rock-salt VC was studied in HSE06, where its mean density of states in a window of roughly ±0.4 eV centred on E$_F$ equals 0.381 states/eV per atom.